Calculated properties

r2SCAN meta-GGA gives a cesium dopant on a barium site (site 1 of 2) in Ba2ZnO3 (C2/c) (substituted fraction x = 1/8) a lattice parameter a of 5.811 Å, a lattice parameter b of 11.51 Å, a cell length c of 12.75 Å, a doped-site bond distance d_avg, averaged over the 6 nearest neighbours of 2.980 Å and a volume change per atom of 1.959 %.
DFT (PBEsol) gives a sodium dopant on a magnesium site in Mg2Pb5Se7 (P-1) (substituted fraction x = 1/4) a substitutional energy of 0.68 eV.
HSE06 hybrid DFT predicts that BeHg3S4 (P-43m) has an absorption edge at α = 10 μm⁻¹ of 2.687 eV, a reflectivity at 589 nm of 23.95 %, a real part of the complex refractive index at 589 nm of 2.879, an optical constant k at λ = 589 nm of 0.312, a real part of the complex refractive index at 193 nm of 2.697 and an optical constant k at λ = 193 nm of 1.364.
r2SCAN meta-GGA gives Y substituting for In in InBi (P4/nmm) (1 in 16) (remark: doubtful: it relaxed to a cell whose proportions differ from the given one's by over 8%) a mean density of states in a window of roughly ±0.4 eV centred on EF of 0.339 states/eV per atom.
r2SCAN meta-GGA gives an indium dopant on a gallium site in AgCd2GaTe4 (I-42m) (substituted fraction x = 1/4) a lattice parameter a of 6.487 Å, a cell length c of 12.69 Å, a doped-site bond distance d_avg, averaged over the 4 nearest neighbours of 2.802 Å and a volume change per atom of 1.307 %.
HSE06 hybrid DFT predicts that a (100) thin film of Ru2Co3 (roughly 11 Å in thickness, a {211} face of the cubic parent, outermost ruthenium substituted with silver) has a net magnetization of 1.56 μB per atom.
r2SCAN meta-GGA gives In substituting for V in TaVO5 (Pnma) (1 in 4) a total magnetic moment per cell of 2 μ_B and a largest local spin magnetic moment μ_spin of 0.609 μ_B.
DFT (PBEsol) gives the (010) surface of Ca2FeReO6 (P21/c) (11.1 Å film) (remark: doubtful) a mean nearest-neighbour distance of 1.954 Å, a slab thickness between the outermost nuclei of 11.24 Å and a minimum interatomic distance of 1.734 Å.
DD-RSH-CAM gives a neutral Al-on-Y antisite (site 2 of 2) in Y2Sc3AlN6 (Pm) (24-atom cell) a calculated largest spacing between adjacent energy levels near the Fermi level of 1.792 eV and a calculated HOMO-LUMO gap of 1.792 eV.
r²SCAN+rVV10 gives the (110) facet of Sn5SSe4 (I4/mmm) (film 11.8 angstroms in thickness) an EA of 3.51 eV.
r2SCAN meta-GGA gives a neutral manganese vacancy (next to 2 Al, 6 Mn and 6 V) in V5Mn6Al (Immm) (24-atom supercell) (remark: doubtful) a mean outward NN displacement Δr around the defect of -0.008 Å and a largest displacement of a host atom of 0.121 Å.
HSE12s predicts that a nitrogen dopant on an oxygen site (1-fold site) in a sheet of zirconium tungstate (substituted fraction x = 1/24) (remark: doubtful: the cell isn't fully relaxed) has a calculated largest spacing between adjacent energy levels near the Fermi level of 2.328 eV, a calculated HOMO-LUMO gap of 2.328 eV, a total magnetic moment per cell of 1 μ_B and a largest local spin magnetic moment μ_spin of 0.623 μ_B.
DFT-LDA predicts that a (001) thin film of Ag4SnSe5 (thickness ~8 Å, Zr replacing the outermost Sn atoms) (remark: doubtful) has a mean density of states in a window of roughly ±0.2 eV centred on EF of 0.568 states/eV per atom.
MS2 predicts that Nb6AlGaC2 (Amm2) has a mean density of states in a window of roughly ±0.4 eV centred on EF of 0.441 states/eV per atom.
DFT-LDA gives a tellurium dopant on a bromine site in CsGeBiBr6 (P312) (substituted fraction x = 1/18) a total magnetic moment per cell of 1 μ_B and a largest local spin magnetic moment μ_spin of 0.711 μ_B.
r2SCAN meta-GGA gives W substituting for Zn in ilmenite-type ZnSnO3 (R-3) (1 in 8) a substitutional energy of 2.48 eV.